Simulation summary

bare Si(100), with buckled dimers (p(2×2)), one impact of a neutral 50 eV Ar atom, incident at 75° from the normal, on a line that passes 1.56 Å from Si at the top and 1.55 Å from Si 0.7 Å below the top, slab at 0 K by RPBE on r2SCAN geometries (remark: not checked against measurements; one trajectory, not a mean; too near zero to tell its sign) -> lasting energy change (of the relaxed slab and whatever left it, at rest, over the untouched slab and the free projectile) 0.36 eV